Calculated properties

crystal; symmetry; system; method; remark; result
SiO₂ (amorphous, Si:OH = 6:1, model formula Si₃₆O₇₅H₆); -; reaction Si-OH + CH3OH → Si-OCH3 + H2O of one molecule with one Si-OH bond, scissile bond 1.61 Å, one site picked for a low-lying TS, Si reaction center bound to 4 O, departing O bound to 1 H and 1 Si at 121° from the scissile bond; transition-state theory on r2SCAN+rVV10; "not checked against measurements; the glass is a bond-switching model; the highest of 2 saddles; no tunnelling or back reaction"; "log10 of the prefactor in s⁻¹ (including the zero-point term, 25 °C) 12.8; log10 of the rate constant in s⁻¹ (once the molecule is beside the bond, 400 °C) 3.0; log10 of the prefactor in s⁻¹ (including the zero-point term, 400 °C) 11.9; log10 of the rate constant in s⁻¹ (once the molecule is beside the bond, 900 °C) 6.5; log10 of the prefactor in s⁻¹ (including the zero-point term, 900 °C) 11.6"
F_O in amorphous In-Ga-Zn-O (In:Ga:Zn = 2:2:1); -; per-site values, averaged; HISS + transition-state theory with r2SCAN prefactors; "a learned potential made the glass; not checked against measurements; a lower hop is often missed; one hop doesn't show how mobile it is"; "log10 of the lowest-barrier hop's rate per second (charge +1, F moves to another place, at 100 °C) -11.0; log10 of the lowest-barrier hop's rate per second (charge +1, F moves to another place, at 250 °C) -4.1; log10 of the lowest-barrier hop's rate per second (charge +1, F moves to another place, at 400 °C) -0.2"
amorphous 3:2:1 indium-gallium-zinc oxide; -; "O atom (bonded to 1 Ga and 3 Zn; 2.73 Å from the defect) at an O vacancy (charge +2; the missing O was bonded to 1 In, 1 Ga and 2 Zn; nearest metals In at 2.2 Å, Zn at 2.3 Å, Ga at 2.5 Å, Zn at 2.6 Å and In at 3.6 Å)"; LAK on r2SCAN geometries; "such values missed their lab check; a learned potential made the glass; includes a lasting rearrangement of the glass"; quadrupole coupling C_Q of ¹⁷O 2.72 MHz
InP(111)A-2×2, otherwise clean; -; "reaction C(CH3)3* → H* + CH2C(CH3)2(g) (β-hydride elimination; the group's β H atom goes to the In atom that bore the alkyl) at two bonded surface atoms (In-C(CH3)3 and bare P), slab model with a 1.80 nm² lateral cell"; RPBE//r2SCAN+rVV10; not checked against measurements; desorption energy of the gaseous product -0.07 eV
Ta(110) slab with a single Zr-for-Ta substitution at 4.6 Å depth; -; -; rev-vdW-DF2; -; "height of Zr above the clean surface's top atoms -4.56 Å; displacement of Zr from the lattice site 0.02 Å; distance from Zr to the nearest Ta 2.91 Å; Bader charge of Zr 0.80 e; largest displacement of a host atom 0.08 Å"
breaking of the Si-O bond in a cluster model of SiO₂, Si(OH)₂F-OSi(OH)₃, on reaction with HF in the aqueous phase; -; 1 extra explicit H2O, 1 M etchant, associative mechanism; ωB97M-V/SMD//B3LYP-D4; this method missed its lab check; "gas-phase electronic part of the Gibbs energy barrier at 25 °C -4.3 kJ/mol; continuum solvation part of the Gibbs energy barrier at 25 °C -0.5 kJ/mol; zero-point part of the Gibbs energy barrier at 25 °C 10.3 kJ/mol; thermal enthalpy part of the Gibbs energy barrier at 25 °C -4.9 kJ/mol; entropic (-TΔS) part of the Gibbs energy barrier at 25 °C 54.2 kJ/mol"
amorphous SiO₂ at a free-OH density of 1.4 nm⁻²; -; reaction Si(acnac)2* + Hacnac(g) → Si(acnac)3* + H* (on O) (acnac = 4-iminopent-2-en-2-olate) at a top Si atom (originally bonded to 4 O), periodic surface cell, 1.45 nm² in area; HSE06-D3(BJ)//r2SCAN+rVV10; "not checked against measurements; a state is an ion pair, not a neutral adsorbed molecule; a state may be metastable; another Si also takes a fifth neighbour, which the equation doesn't show; crowded by its periodic images; one patch of a glass that a learned potential made; the site is in a strained three-membered ring; the surface is metastable, as it has a lower form"; reaction energy of the ligand's uptake -1.57 eV
gas-phase abstraction Pt(CH3)3Cp + F → Pt(CH2)(CH3)2Cp + HF; -; -; PW6B95-D3(BJ)//ωB97X-D3(BJ); the same calculation in ωB97M-V missed its lab check on transition metals' reaction enthalpies; reaction enthalpy at 298 K -144.5 kJ/mol
hydroxylated α-Al₂O₃(0001) with a bridging OH density of 15.3 nm⁻²; -; "loss peak (mostly the O-H stretch of OH bonded to two Al; the higher in wavenumber of 2 such) in the infrared difference spectrum (after less before, reacting groups only, field normal to the surface, 20 cm-1 line width) of the step O-H* + HfBr4 → O-HfBr3* + HBr, computational cell 1.4 nm² in area"; r2SCAN+rVV10; "such values missed their lab check in r2SCAN+rVV10; the product may have lower forms"; harmonic wavenumber 3865 cm-1
c-Si; -; In-Te pair (InSi–TeSi), S = 1/2 center, net charge 0, symmetry ~C3v; PBEsol on HSE06 geometries; the cell is far too small for this state; "net spin on all the In atoms 0.01 electrons; net spin on all the Si atoms 0.96 electrons; net spin on all the Te atoms 0.03 electrons"
In-Zn-O in the amorphous phase (In:Zn at. ratio 1:3); -; "In atom (bonded to 5 O; 3.45 Å from the defect) at an O vacancy with one H 2.5 Å away (charge -1; as H on metal; the missing O was bonded to 1 In and 3 Zn; the metals nearest to the vacant site are Zn at 1.5 Å, Zn at 1.7 Å, In at 2.1 Å, Zn at 2.1 Å and Zn at 3.1 Å)"; LAK on r2SCAN geometries; "such values missed their lab check, which had only other elements; a learned potential made the glass; it may ionize in a larger cell; metals trap two of the electrons, and in HSE06 such forms are almost never as stable as charge +1"; quadrupole coupling C_Q of ¹¹⁵In 195 MHz
monoclinic HfO2; P21/c; Ta on Hf's site next to interstitial H, net spin 0 μB at charge 0 and 1 μB at charge -1; DD-r2SCAN + one-dimensional multiphonon theory with HSE06 coupling; "from an extrapolated curve; near or past the s-wave limit, so it only shows fast capture; such values missed their lab check badly, and real capture can be far faster"; direct multiphonon capture cross-section at 300 K (electron capture at charge 0) 1.8e-14 cm²
gaseous Sn(NEtMe)2; -; name: bis(ethylmethylamido)tin; G0W0@ωB97X-D3(BJ)//ωB97X-D3(BJ); -; binding energy of occupied level 1 (counted from the highest, with levels of like energy grouped) 7.7 eV
amorphous 2:1:3 indium-gallium-zinc oxide; -; "Zn atom (bonded to 4 O; to 5 O without the defect; 2.13 Å from the defect) at interstitial H (charge -1; as a hydroxyl; nearest metals Zn at 2.1 Å, Zn at 2.3 Å, Zn at 2.4 Å, In at 2.5 Å and In at 2.7 Å)"; LAK on r2SCAN geometries; "such values missed their lab check; a learned potential made the glass; the structure isn't a minimum in HSE06; metals trap two of the electrons, and in HSE06 such forms are almost never as stable as charge +1; includes a lasting rearrangement of the glass"; quadrupole coupling C_Q of ⁶⁷Zn -19.4 MHz
wurtzite GaN; P63mc; interstitial Mo, charge +1, spin 1/2, about C3v symmetry, nucleus: Ga with 4 N at 1.92 to 2.00 Å and 1 Mo at 2.69 Å, 2.69 Å from the atom with the most spin, mean of 3 alike; DD-PBE0 on HSE06 geometries; the sign means little, as η is near 1; quadrupole coupling eQVzz/h of ⁶⁹Ga -15.2 MHz
interstitial O near the interface of monoclinic HfO2(001) on amorphous SiO2; -; 2.1 Å into the monoclinic HfO2 from interface 1, bonded to 1 O at charge +2, bonded to 1 Hf + 2 Si at charge -2; DFT-HSE06; "one site in one model; includes a wider rearrangement of the stack; the defect moves or rebonds away from this site; not converged with the cell's size; its depth differs with its charge; this method missed its lab check; includes rebonding"; mass-weighted displacement ΔQ between the charge states (+2/0) 28.4 amu^½ Å
beta-Si₃N₄; -; As replacing Si (AsSi), q = -3, As displaced from the lattice site on relaxation, similar to a vacancy–interstitial complex; r2SCAN + T-matrix; "not checked against measurements; the defect's scattering is probably a little low; a charged defect's resonance can depend on the cell's size; this method makes the pure crystal's conductivity far too high"; lowest resonant phonon-scattering frequency (sharp or broad, from the scattering phase shifts) 3.1 THz
a-InGaZnO₄ terminated by OH at an areal density of 6.9 nm⁻²; -; band of the O-H stretch of OH bonded to Ga (one mode per cell) at the reacting site before the step O-H* + WF6 → O-WF5* + HF, computational cell 1.2 nm² in area; DFT-PBEsol; one small patch, and a learned potential made the glass; mean length of the stretching bonds 0.971 Å
near-interface Si dangling bond with three Si back-bonds at HfO₂/Si(001); -; 0.7 Å into the Si from interface 2, the lower (001) face of Si against HfO2, total charge 0, reaction: Si• + H2S → Si-SH + H; RPBE; "one path at one site in one model; the released atom ends up bonded, not free; the reactants have a lower arrangement; not checked against measurements"; reaction energy (final less initial state) -0.84 eV
[Cd(CH₂N₅)(OH)(H₂O)₄] species in an aqueous medium; -; "octahedral, singlet, ligand bound by 1 ring N; ligand, in any protonation state: 5-aminotetrazolate"; B3LYP-D4/C-PCM with 12 explicit outer waters; -; "mean bond length from Cd to the ligand's ring N 2.286 Å; mean bond length from Cd to hydroxide 2.205 Å; mean bond length from Cd to water 2.429 Å; number of hydrogen bonds donated to the outer waters 7; number of hydrogen bonds accepted from the outer waters 6"
MoCl₄* dissociation to MoCl₃* + Cl* over Si-precovered, Si-terminated tetragonal MoSi₂(112) (16.9 adatoms/nm²); -; slab area 1.24 × 10⁻¹⁴ cm² per cell; rev-vdW-DF2; "the layer has a lower arrangement that the search missed; the surface itself rearranges; counts from the reactant's rearranged layer; the barrier may be too low, as DFT didn't follow the whole path"; "Mo-Cl distance in the transition state (breaking bond) 3.05 Å; magnitude of the transition state's imaginary frequency (rigid slab) 169 cm-1; net Bader charge on the adsorbate in the transition state -1.43 e; zero-point correction to the forward barrier -0.02 eV"
Pt₂Si; I4/mmm, no. 139; freestanding NW (wire axis ∥ [001], D = 0.77 nm), wire stoichiometry Pt₁₂Si₆, 18 atoms in the 1D unit cell; PBEsol on rescaled r2SCAN geometries; "not checked against measurements; run without spin, though it may be magnetic"; "excess energy over the bulk crystal (0 K) 1.032 eV/atom; excess energy per nominal surface area (0 K) 2.08 J/m²"
AlSc; Pm3̄m, no. 221; freestanding 0.68-nm-thick (111)-oriented thin film, 7-atomic-layer slab, Al termination on both surfaces, 300 K, current ∥ [12̄1]; RPBE on rescaled r2SCAN geometries; not checked against measurements; "ballistic conductance per width 3.21 G₀/nm; ballistic conductance per cross-sectional area 0.360 ×10¹⁵ S/m²; ratio to the bulk's ballistic conductance per area 0.940; ratio to the bulk's conductivity (at the same constant relaxation time) 0.623"
bixbyite In₂O₃; Ia3̄, no. 206; Bi replacing In (BiIn), charge +1, spin 1/2, on the In site with 6 O at a mean 2.19 Å, about C2 symmetry, nucleus: In with 6 O at 2.11 to 2.26 Å, 3.44 Å from the atom with the most spin, mean of 2 alike; r2SCAN on HSE06 geometries; the isotropic part lacks core polarization; "isotropic ¹¹⁵In hyperfine coupling a -10.6 MHz; axial ¹¹⁵In hyperfine coupling b (A∥ = a + 2b) -0.47 MHz"
ZrHfO₄; Pc, no. 7; Ti-Y pair (TiHf–YZr), polar orthorhombic phase, Hf and Zr in alternate (001) planes, charge 0, spin 1/2, about C1 symmetry, nucleus: Zr with 7 O at 1.98 to 2.29 Å, 3.15 Å from the atom with the most spin; DFT-HSE06; "not checked against measurements; a lower, rearranged state exists"; "quadrupole coupling eQVzz/h of ⁹¹Zr -39.1 MHz; field-gradient asymmetry η 0.88"
cubic BN (F-43m) with C on 6.25% of the N sites (5.3×10²¹ cm⁻³); -; periodic array of neutral dopants, at the undoped r2SCAN lattice, no spin-orbit coupling; DFT-r2SCAN; not checked against measurements; "shift of the valence band edge on doping (aligned at the host's cores) 0.558 eV; spectral weight kept by the valence band edge 85 %; share of the valence band edge on C 14 %; shift of the conduction band edge on doping (aligned at the host's cores) 0.224 eV; spectral weight kept by the conduction band edge 99 %; share of the conduction band edge on C 2.0 %"
aqueous-phase reaction of H2O with Si(SiH₃)F₂-SiH₃ (Si cluster model) that breaks the Si-Si bond; -; pure water, 6 explicit water molecules added, associative alternative to the lowest pathway identified; LC-ωPBE-D3(BJ)/SMD//B3LYP-D4; this method missed its lab check; Gibbs energy barrier at 25 °C (largest rise from the reactants or any minimum reached first) 85.8 kJ/mol
In-Ga-O in the amorphous phase (In:Ga at. ratio 1:5); -; "O atom (bonded to 3 Ga; 2.75 Å from the defect) at an O vacancy holding one H (charge +1; as H on metal; the missing O was bonded to 1 In and 2 Ga; nearest metals Ga at 2.0 Å, In at 2.1 Å, Ga at 3.0 Å, Ga at 3.1 Å and Ga at 3.6 Å)"; HSE06 on r2SCAN geometries; "such values missed their lab check; a learned potential made the glass"; quadrupole coupling C_Q of ¹⁷O 4.67 MHz
In-Ga-O in the amorphous phase (In:Ga at. ratio 3:1); -; "O atom (of a hydroxyl; neighbours In at 2.25 Å (which has 6 O), In at 2.25 Å (6 O), In at 2.63 Å (6 O); H at 0.972 Å; 0.97 Å from the defect) at interstitial H (charge +1; as a hydroxyl; nearest metals Ga at 2.5 Å, In at 2.5 Å, In at 2.6 Å, In at 2.6 Å and In at 3.1 Å), 1 eV broadening, energies calibrated against the measured ZnO peak"; r2SCAN with a full core hole; "not checked against measurements; a learned potential made the glass"; "peak cross-section of the O K-edge absorption (1st of 2 peaks) 1.60 Mb; peak cross-section of the O K-edge absorption (2nd of 2 peaks) 1.07 Mb"
F-covered AlN(0001) (3 F per 4 topmost Al); -; "surface Al atom (bonded to 3 N and F; 1.8 Å below the adsorbate-free surface's top heavy atom; one of 2 alike) beside reacted HBr (split into Br (on Al) and H (on F)), θ = 1.00 nm⁻²"; HSE06 ΔSCF on r2SCAN+rVV10 geometries; "its lab check passed, but had no case like this; the slab has an unscreened polarization field; the slab's own field lowers the top's lines by roughly 0.55 eV against the substrate's; other products may be lower"; core-level Al 2p3/2 binding-energy shift (relative to the substrate's own line) 0.99 eV
In-Zn-O in the amorphous phase (In:Zn at. ratio 1:2); -; "In atom (bonded to 5 O; 3.99 Å from the defect) at an O vacancy with two H 4.1 and 4.2 Å away (charge 0; as two H on metals; the missing O was bonded to 4 In; the metals nearest to the vacant site are In at 2.3 Å, In at 2.6 Å, In at 2.6 Å, In at 2.8 Å and Zn at 3.0 Å)"; DFT-r2SCAN; "such values missed their lab check, which had only other elements; a learned potential made the glass"; "quadrupole coupling C_Q of ¹¹⁵In 227 MHz; field-gradient asymmetry η 0.36"
F⁻ attack on a ScCl₂(H₂O)-OSc(OH)₂(H₂O) cluster representing Sc₂O₃ with Sc–O bond rupture in aqueous medium; -; 3 extra explicit H2O, [etchant] = 1 M, incoming ligand coordinates to the metal first; ωB97M-V/SMD//B3LYP-D4; "this method missed its lab check; includes the metal's uptake of water; the metal may hold too few waters; forms with a further bridge, which can be much lower, were left out"; "electronic energy of the reactant complex relative to the separated reactants -186.0 kJ/mol; electronic energy of the first transition state relative to the separated reactants (Sc-F forms) -158.2 kJ/mol; electronic energy of the intermediate relative to the separated reactants (with the bond whole and a new group other than water on the metal) -209.5 kJ/mol; electronic energy of the second transition state relative to the separated reactants (Sc-O breaks and H transfer) -151.2 kJ/mol; electronic energy of the product complex relative to the separated reactants -173.7 kJ/mol"